DFT results

1. InAlPAs (Pmm2), -1.5% biaxial strain in the (001) plane: MACE-MPA-0 (machine-learned potential) mean atomic volume 24.5 Å3/atom
2. Cs₂HgCl₄ (No. 4), +1.6% biaxial strain in the (010) plane: PBEsol unit cell dimension a 7.547 Å, lattice constant b 7.287 Å, c-axis lattice parameter 9.874 Å, volumetric mass density 3.950 g/cc, ⟨d_NN⟩ 2.775 Å, d_min(Cs–first shell) 3.416 Å
3. KScHf₂O₆ (No. 38), at 10 GPa: PBE mean atomic volume 13.1 Å3/atom
4. ZnAl6SnN8 (Pm), -3% uniaxial strain along [010]: PBE maximum first-shell bond length around aluminum 1.953 Å, average transverse strain 0.694 %